- gas-phase dissociation GeEtCl2 → GeEtCl + Cl: r2SCAN-D4//ωB97X-D3(BJ) (remark: not checked against measurements) D_0 2.91 eV